{"formula": "PdAs2", "sg": "Pnnm", "xc": "r²SCAN+rVV10", "bulk modulus [GPa]": 124}
{"formula": "Sr3AlO4F", "sg": "I4/mcm, #140", "xc": "r²SCAN", "density [g/cm³]": 4.87, "E_compound − E_competing phases [meV per atom]": -20, "E_coh [eV atom⁻¹]": 5.70}
{"formula": "Zn2GaO2N", "sg": "Cmc21, #36", "xc": "r²SCAN", "bulk modulus [GPa]": 164}
{"formula": "Ni7Zn4Te2", "sg": "P4mm, #99", "xc": "r²SCAN", "shear elastic modulus [GPa]": 50, "Young's modulus E [GPa]": 131}